trigonal LaPdTl (P31m, trigonal) / HSE06 / density of electronic states g(E) within roughly 0.4 eV on either side of the Fermi level: 0.538 states/eV per atom
hexagonal CaPd4Al6 (P-6m2, hexagonal), Pt dopant on a Pd site (PtPd) (9-fold site), site fraction 1/12 / mBEEF / density of electronic states g(E) within roughly 0.4 eV on either side of the Fermi level: 0.337 states/eV per atom